Computed values

Crystal & Case & Theory & Remark & F–N bond length [Å] & Height along the surface normal, measured from the adsorbate-free slab's topmost heavy atom [Å] \\
\hline
clean m-HfO$_{2}$(001) & F atom (bonded to N; one of 2 alike) of intact adsorbed NF3, θ = 0.95 nm⁻² & r2SCAN+rVV10 & the surface is metastable, as it has a lower form; at best metastable, as a reacted form is lower & 1.35 & 2.6 \\